Calculations on RuF adsorbed on Si-precovered Ru(0001) with 15.7 Si atoms per nm² (slab area 1.02 × 10⁻¹⁴ cm² per cell) with rev-vdW-DF2 (remark: the layer is metastable) yield a nearest surface Si distance from adsorbate Ru of 2.27 Å and a Ru–F bond length in the adsorbate of 1.88 Å.
With ωB97M-V/SMD//B3LYP-D4, we obtain for F⁻ attack on a Si(SiH3)2(OH)-GeH3 cluster representing SiGe with Si–Ge bond rupture in aqueous medium (1 M etchant, 3 more waters treated explicitly, associative channel) (remark: this method missed its lab check) an electronic energy ΔE of the prereaction complex referenced to the free reactants of -48.6 kJ mol⁻¹, an electronic energy change from the separated reactants to the first transition state (forming the Si-F bond) of -25.8 kJ mol⁻¹, a ΔE_elec of the first intermediate (adduct) vs. separated reactants of -47.5 kJ mol⁻¹, a ΔEel(separated reactants → IM2, bond broken and new group on the central atom) of -46.4 kJ mol⁻¹, an electronic energy change from the separated reactants to transition state 3 (hydrogen transfer) of -7.9 kJ mol⁻¹ and an electronic energy of the product complex relative to the isolated reactants of -98.9 kJ mol⁻¹.
With r2SCAN with a full core hole, we obtain for an O atom (of a hydroxyl; neighbours Zn at 2.02 Å (which has 4 O), Zn at 2.12 Å (4 O), In at 2.15 Å (5 O); H at 0.978 Å; 0.98 Å from the defect) at interstitial H (charge +1; as a hydroxyl; nearest metals Zn at 2.3 Å, Zn at 2.4 Å, In at 2.6 Å, Zn at 2.7 Å and Ga at 2.9 Å) in low-density a-InGaZnO4 model with ρ = 4.75 g·cm⁻³ (spectrum broadened by 1 eV, photon energies calibrated using the experimental ZnO peak) (remark: not checked against measurements; a learned potential made the glass) an O K-edge XANES peak height (absolute cross section, peak 1 of 3) of 1.47 Mb, an O K-edge XANES peak height (absolute cross section, 2nd of 3 peaks) of 1.08 Mb and an absolute height of the 3rd of 3 oxygen K-edge absorption peaks of 0.46 Mb.
With optB88-vdW//r2SCAN+rVV10, we obtain for tricarbonyl(trimethylenemethane)ruthenium adsorbed on a full inhibitor layer of acetylacetone (enol) (bound by Hacac → C5H7O2* + ½ H2; 2.7 per nm²), less one molecule per cell, on clean Cu(111) surface (1.48 nm² of surface per supercell) (remark: not checked against measurements; the inhibitors move aside, over an unknown barrier) a molecular adsorption energy (negative if bound) of -0.58 eV.